Crystal & Symmetry & Case & experimental value & Theory & Result \\
\hline
rhombohedral N$_{5}$TaY$_{2}$Zn$_{2}$ & R$\bar{3}$m & - & - & r2SCAN meta-GGA & formation enthalpy -1.10 eV/atom \\
V5GaSb2 & I4/mcm & - & - & r2SCAN meta-GGA & shear modulus 82 GPa; elastic modulus 195 GPa \\
Co8NiGe & Cmmm & (111) surface & - & r2SCAN meta-GGA & surface energy 2.32 J/m^2 \\
Li3AlN2 & Ia-3 & - & band gap 4.4 eV (cubic) & r2SCAN meta-GGA & calculated energy gap 3.57 eV \\